Task: estimate the PW6B95-D3(BJ)//ωB97X-D3(BJ) result for the gas-phase oxidative addition Rh(acac) + N2H4 → Rh(acac)(NH2)2 (acac: acetylacetonate) (remark: the same calculation in ωB97M-V missed its lab check on activation energies; a ground state's spin is unsure).
Answer: transition-state enthalpy relative to the separated reactants at 298 K for the triplet pathway 5.0 kJ mol⁻¹